an O vacancy near the interface of amorphous HfO2 on amorphous In2O3, 0.6 Å into the amorphous In2O3 from interface 1
functional: HISS
remark: one site in one model; one charge is only metastable; the glass itself may hold the carrier; includes a wider rearrangement of the stack; a lower structure may be missing; the same calculation in HSE06 missed its lab check
(+2/0) charge transition level above the a-In$_2$O$_3$ VBM: 3.54 eV